Relaxed structures from a DFT study of Al(acac)Cl adsorbed on Al/Cu-terminated θ-CuAl2(101)

They can include metastable forms and reference structures, such as a clean host or a free molecule. Learned potentials proposed many of the starting structures, and made any amorphous part.

A slab (Al49C5ClCu24H7O2), relaxed in rev-vdW-DF2 with the first 30 atoms held:
88
Lattice="12.0884 0 0 -3.0221 11.6434 0 0 0 25" pbc="T T F"
Al 3.979 2.763 6
Al 10.023 2.763 6
Al 0.957 6.644 6
Al 7.001 6.644 6
Al -2.065 10.525 6
Al 3.979 10.525 6
Cu 0 1.254 6.348
Cu 6.044 1.254 6.348
Cu 3.022 5.135 6.348
Cu 9.066 5.135 6.348
Cu 0 9.016 6.348
Cu 6.044 9.016 6.348
Al 0.957 3.626 6.696
Al 7.001 3.626 6.696
Al 3.979 7.507 6.696
Al 10.023 7.507 6.696
Al 0.957 11.388 6.696
Al 7.001 11.388 6.696
Al 2.065 1.235 7.896
Al 8.11 1.235 7.896
Al -0.957 5.116 7.896
Al 5.088 5.116 7.896
Al 2.065 8.997 7.896
Al 8.11 8.997 7.896
Cu 3.022 3.607 8.244
Cu 9.066 3.607 8.244
Cu 0 7.488 8.244
Cu 6.044 7.488 8.244
Cu 3.022 11.369 8.244
Cu 9.066 11.369 8.244
Al 5.05 2.071 8.583
Al 11.128 2.078 8.622
Al 2.069 5.969 8.601
Al 8.093 5.967 8.57
Al -0.99 9.833 8.57
Al 5.066 9.854 8.584
Al 0.976 3.585 9.744
Al 7.01 3.555 9.715
Al 4.004 7.479 9.749
Al 10.019 7.457 9.744
Al 0.978 11.303 9.687
Al 6.999 11.316 9.769
Cu -0.03 5.933 10.116
Cu 6.018 5.95 10.143
Cu 3.011 9.801 10.149
Cu 9.041 9.806 10.139
Cu 3.027 2.04 10.222
Cu 9.039 2.026 10.15
Al 0.925 0.499 10.516
Al 4.019 4.335 10.491
Al 10.017 4.388 10.48
Al 1.003 8.236 10.477
Al 6.987 8.286 10.501
Al 6.876 0.511 10.588
Al 1.978 5.846 11.606
Al 8.101 5.942 11.596
Al -1.013 9.645 11.628
Al 11.073 2.027 11.725
Al 5.027 9.758 11.662
Cu 3.001 0.241 11.886
Cu 6.209 4.362 11.932
Cu 9.064 0.427 12.037
Al 4.861 2.022 11.993
Cu -0.042 4.328 11.986
Cu 3.083 8.131 12.016
Cu 9.063 8.203 12.038
Al 7.667 2.484 12.301
Al 1.72 2.658 12.322
Al -1.341 6.437 12.335
Al 1.685 10.209 12.345
Al 7.686 10.284 12.353
Al 4.53 6.208 12.502
O 4.256 2.63 13.722
C 2.831 2.673 14.114
Al 5.464 3.934 14.144
O 4.297 5.363 14.222
H 2.79 0.526 14.471
C 2.452 3.939 14.791
C 3.051 5.146 14.846
H 2.451 7.201 14.874
C 2.541 1.462 14.995
H 1.473 1.427 15.261
H 1.494 3.873 15.316
C 2.543 6.346 15.567
H 3.135 1.507 15.925
Cl 6.419 3.669 16.018
H 1.561 6.149 16.016
H 3.249 6.645 16.358

A slab (Al49C5ClCu24H7O2), relaxed in rev-vdW-DF2 with the first 30 atoms held:
88
Lattice="12.0884 0 0 -3.0221 11.6434 0 0 0 25" pbc="T T F"
Al 3.979 2.763 6
Al 10.023 2.763 6
Al 0.957 6.644 6
Al 7.001 6.644 6
Al -2.065 10.525 6
Al 3.979 10.525 6
Cu 0 1.254 6.348
Cu 6.044 1.254 6.348
Cu 3.022 5.135 6.348
Cu 9.066 5.135 6.348
Cu 0 9.016 6.348
Cu 6.044 9.016 6.348
Al 0.957 3.626 6.696
Al 7.001 3.626 6.696
Al 3.979 7.507 6.696
Al 10.023 7.507 6.696
Al 0.957 11.388 6.696
Al 7.001 11.388 6.696
Al 2.065 1.235 7.896
Al 8.11 1.235 7.896
Al -0.957 5.116 7.896
Al 5.088 5.116 7.896
Al 2.065 8.997 7.896
Al 8.11 8.997 7.896
Cu 3.022 3.607 8.244
Cu 9.066 3.607 8.244
Cu 0 7.488 8.244
Cu 6.044 7.488 8.244
Cu 3.022 11.369 8.244
Cu 9.066 11.369 8.244
Al 5.084 2.092 8.579
Al 11.111 2.076 8.577
Al 2.028 5.954 8.576
Al 8.093 5.959 8.593
Al 5.053 9.837 8.612
Al -0.971 9.857 8.582
Al 0.977 3.549 9.715
Al 3.986 7.418 9.723
Al 10.019 7.49 9.747
Al 0.971 11.339 9.741
Al 7.019 11.329 9.749
Al 7.022 3.56 9.76
Cu 9.059 2.023 10.147
Cu 3.019 2.053 10.097
Cu 6.016 5.904 10.137
Cu -0.033 5.938 10.18
Cu 2.972 9.8 10.192
Cu 9.061 9.81 10.16
Al 0.986 0.472 10.506
Al 7.022 0.482 10.508
Al 4.005 4.347 10.496
Al 10.029 4.329 10.516
Al 0.841 8.302 10.54
Al 6.964 8.253 10.477
Al 5.059 1.986 11.644
Al 11.099 1.95 11.649
Al 8.037 5.832 11.631
Al 2.042 5.851 11.579
Al 5.011 9.759 11.684
Cu 3.091 0.469 11.934
Al -1.096 9.818 11.86
Cu 9.099 0.402 12.043
Cu 0.046 4.239 11.951
Cu 6.063 4.284 12.038
Cu 3.07 8.13 11.963
Cu 8.96 8.136 11.99
Al 1.689 2.484 12.327
Al 7.717 2.499 12.339
Al -1.363 6.384 12.279
Al 4.683 6.353 12.351
Al 1.555 10.166 12.399
Al 7.677 10.219 12.353
O -0.909 9.604 13.75
O -0.979 6.922 14.037
Al 9.911 8.364 14.169
C 0.502 9.585 14.188
H 0.815 4.991 14.536
C 0.287 7.065 14.656
C 0.913 8.259 14.693
H 3.424 0.017 14.818
H 1.875 8.263 15.215
C 0.678 10.68 15.235
C 0.765 5.805 15.284
H 1.727 10.728 15.569
H 1.76 5.936 15.729
H 0.06 5.476 16.065
Cl 9.152 8.464 16.145
H 0.041 10.479 16.113

A slab (Al49C5ClCu24H7O2), relaxed in rev-vdW-DF2 with the first 30 atoms held:
88
Lattice="12.0884 0 0 -3.0221 11.6434 0 0 0 25" pbc="T T F"
Al 3.979 2.763 6
Al 10.023 2.763 6
Al 0.957 6.644 6
Al 7.001 6.644 6
Al -2.065 10.525 6
Al 3.979 10.525 6
Cu 0 1.254 6.348
Cu 6.044 1.254 6.348
Cu 3.022 5.135 6.348
Cu 9.066 5.135 6.348
Cu 0 9.016 6.348
Cu 6.044 9.016 6.348
Al 0.957 3.626 6.696
Al 7.001 3.626 6.696
Al 3.979 7.507 6.696
Al 10.023 7.507 6.696
Al 0.957 11.388 6.696
Al 7.001 11.388 6.696
Al 2.065 1.235 7.896
Al 8.11 1.235 7.896
Al -0.957 5.116 7.896
Al 5.088 5.116 7.896
Al 2.065 8.997 7.896
Al 8.11 8.997 7.896
Cu 3.022 3.607 8.244
Cu 9.066 3.607 8.244
Cu 0 7.488 8.244
Cu 6.044 7.488 8.244
Cu 3.022 11.369 8.244
Cu 9.066 11.369 8.244
Al 5.093 2.079 8.617
Al 11.088 2.065 8.592
Al 2.043 5.961 8.582
Al 8.113 5.982 8.591
Al -0.97 9.85 8.582
Al 5.09 9.851 8.585
Al 0.939 3.57 9.74
Al 7.026 3.6 9.719
Al 3.983 7.458 9.744
Al 10.056 7.458 9.76
Al 0.963 11.319 9.765
Al 7.008 11.339 9.824
Cu 3.004 2.036 10.122
Cu -0.015 5.928 10.139
Cu 6.019 5.933 10.116
Cu 3.005 9.802 10.136
Cu 9.064 9.797 10.135
Cu 9.063 2.035 10.232
Al 7.036 0.459 10.532
Al 10.057 4.321 10.503
Al 3.966 4.395 10.478
Al 7.052 8.213 10.466
Al 0.946 8.272 10.505
Al 0.896 0.524 10.57
Al 8.048 5.838 11.642
Al 2.038 5.913 11.627
Al 5.056 9.684 11.604
Al -1.01 9.779 11.642
Al 5.021 2.019 11.67
Al 11.077 1.989 11.792
Cu 3.036 0.442 12.033
Cu 6.008 4.335 11.966
Cu 0.077 4.37 12.045
Cu 9.125 8.138 12.032
Cu 3.029 8.196 12.028
Cu 9.031 0.331 12.165
Al 1.774 2.616 12.297
Al 7.664 2.583 12.277
Al 4.697 6.431 12.33
Al 7.692 10.147 12.312
Al 1.645 10.277 12.345
Al -1.391 6.303 12.356
O 10.659 2.113 13.604
C 9.453 1.335 13.945
Al -0.924 3.786 14.179
C 8.325 2.271 14.305
H 7.423 1.742 14.644
C 8.445 3.577 14.831
O 9.538 4.284 14.802
H 7.106 5.242 14.864
H 7.631 11.42 14.872
C 9.786 0.413 15.108
H 6.336 3.69 15.323
H 5.911 11.401 15.338
C 7.254 4.285 15.392
Cl 0.378 3.778 15.871
H 10.026 1.005 16.012
H 7.46 4.526 16.447

A slab (Al49C5ClCu24H7O2), relaxed in rev-vdW-DF2 with the first 30 atoms held:
88
Lattice="12.0884 0 0 -3.0221 11.6434 0 0 0 25" pbc="T T F"
Al 3.979 2.763 6
Al 10.023 2.763 6
Al 0.957 6.644 6
Al 7.001 6.644 6
Al -2.065 10.525 6
Al 3.979 10.525 6
Cu 0 1.254 6.348
Cu 6.044 1.254 6.348
Cu 3.022 5.135 6.348
Cu 9.066 5.135 6.348
Cu 0 9.016 6.348
Cu 6.044 9.016 6.348
Al 0.957 3.626 6.696
Al 7.001 3.626 6.696
Al 3.979 7.507 6.696
Al 10.023 7.507 6.696
Al 0.957 11.388 6.696
Al 7.001 11.388 6.696
Al 2.065 1.235 7.896
Al 8.11 1.235 7.896
Al -0.957 5.116 7.896
Al 5.088 5.116 7.896
Al 2.065 8.997 7.896
Al 8.11 8.997 7.896
Cu 3.022 3.607 8.244
Cu 9.066 3.607 8.244
Cu 0 7.488 8.244
Cu 6.044 7.488 8.244
Cu 3.022 11.369 8.244
Cu 9.066 11.369 8.244
Al 5.078 2.092 8.585
Al 11.155 2.084 8.621
Al 2.061 5.97 8.569
Al 8.052 5.95 8.587
Al -0.99 9.836 8.576
Al 5.093 9.869 8.584
Al 10.007 7.441 9.741
Al 3.992 7.486 9.718
Al 0.971 11.321 9.702
Al 0.988 3.594 9.786
Al 7.008 3.576 9.815
Al 7.031 11.319 9.773
Cu 9.093 2.041 10.138
Cu -0.058 5.928 10.116
Cu 3.023 9.814 10.119
Cu 9.055 9.796 10.148
Cu 3.009 2.05 10.184
Cu 6.009 5.923 10.235
Al 0.941 0.482 10.524
Al 7.087 0.452 10.489
Al 4.02 4.348 10.453
Al 10.077 4.359 10.523
Al 0.936 8.311 10.465
Al 7.006 8.252 10.515
Al 1.971 5.976 11.463
Al 5.091 1.904 11.593
Al 8.1 5.859 11.609
Al 11.129 2.036 11.707
Al -1.017 9.731 11.673
Al 5.042 9.734 11.691
Cu 3.047 0.356 11.946
Cu 9.138 0.411 12.045
Cu 3.034 8.22 11.981
Cu 9.089 8.169 12.039
Cu 0.136 4.378 12.105
Cu 6.069 4.268 12.17
Al 1.721 2.5 12.344
Al 7.791 2.495 12.312
Al 4.517 6.332 12.343
Al 1.689 10.284 12.318
Al -1.338 6.407 12.354
Al 7.712 10.242 12.359
O 2.543 3.154 13.92
Al 2.253 4.982 13.919
O 4.058 5.448 13.912
C 5.224 4.54 14.069
H 2.857 0.593 14.648
C 3.648 2.591 14.595
C 4.839 3.226 14.606
H 6.52 6.225 14.58
C 6.214 5.25 14.988
H 5.641 2.707 15.14
H 7.122 4.643 15.111
C 3.313 1.339 15.325
Cl 1.386 5.647 15.741
H 4.209 0.893 15.776
H 5.76 5.419 15.982
H 2.579 1.55 16.12

A slab (Al49C5ClCu24H7O2), relaxed in rev-vdW-DF2 with the first 30 atoms held:
88
Lattice="12.0884 0 0 -3.0221 11.6434 0 0 0 25" pbc="T T F"
Al 3.979 2.763 6
Al 10.023 2.763 6
Al 0.957 6.644 6
Al 7.001 6.644 6
Al -2.065 10.525 6
Al 3.979 10.525 6
Cu 0 1.254 6.348
Cu 6.044 1.254 6.348
Cu 3.022 5.135 6.348
Cu 9.066 5.135 6.348
Cu 0 9.016 6.348
Cu 6.044 9.016 6.348
Al 0.957 3.626 6.696
Al 7.001 3.626 6.696
Al 3.979 7.507 6.696
Al 10.023 7.507 6.696
Al 0.957 11.388 6.696
Al 7.001 11.388 6.696
Al 2.065 1.235 7.896
Al 8.11 1.235 7.896
Al -0.957 5.116 7.896
Al 5.088 5.116 7.896
Al 2.065 8.997 7.896
Al 8.11 8.997 7.896
Cu 3.022 3.607 8.244
Cu 9.066 3.607 8.244
Cu 0 7.488 8.244
Cu 6.044 7.488 8.244
Cu 3.022 11.369 8.244
Cu 9.066 11.369 8.244
Al 5.068 2.083 8.585
Al 11.113 2.07 8.59
Al 2.054 5.975 8.574
Al 8.094 5.966 8.594
Al -0.977 9.846 8.581
Al 5.078 9.847 8.591
Al 0.953 3.586 9.726
Al 0.971 11.32 9.744
Al 7.009 3.563 9.755
Al 3.997 7.446 9.758
Al 10.038 7.461 9.755
Al 7.02 11.319 9.769
Cu 9.049 2.036 10.145
Cu -0.026 5.934 10.117
Cu 6.037 5.919 10.147
Cu 3.015 9.796 10.144
Cu 2.999 2.058 10.169
Cu 9.056 9.796 10.157
Al 0.963 0.477 10.517
Al 7.033 0.469 10.505
Al 3.998 4.38 10.498
Al 10.021 4.378 10.483
Al 7.024 8.24 10.511
Al 0.957 8.254 10.509
Al 5.078 1.989 11.59
Al 11.092 2.002 11.615
Al 2.022 5.887 11.587
Al 8.056 5.863 11.676
Al 5.05 9.744 11.655
Al -0.999 9.754 11.651
Cu 3.058 0.416 11.998
Cu 9.102 0.419 12.04
Cu 0.016 4.325 11.971
Cu 6.064 4.294 12.04
Cu 3.046 8.18 12.035
Cu 9.105 8.167 12.05
Al 7.721 2.514 12.345
Al -1.369 6.349 12.345
Al 4.688 6.386 12.335
Al 1.66 10.258 12.336
Al 1.673 2.524 12.351
Al 7.703 10.249 12.355
O 1.85 3.105 14.324
Al 0.441 4.417 14.271
H 3.897 1.459 14.363
O 1.459 5.727 15.015
C 2.925 3.19 15.126
C 3.652 1.921 15.344
H 3.265 7.62 15.291
C 2.624 5.621 15.566
C 3.328 4.4 15.667
Cl -0.953 3.791 15.767
H 2.995 1.198 15.852
H 4.571 2.063 15.924
C 3.189 6.887 16.114
H 4.258 4.404 16.233
H 4.176 6.746 16.568
H 2.491 7.31 16.852
